Crystal, Symmetry, System, Theory, Calculated Eg [eV]
Ba4 In1 Zn1, "P4/mmm, tetragonal", -, MS0, 0.00
Ag4 V3, "P6/mmm, hexagonal", using the V3Pd4 cell parameters, HISS, 0.00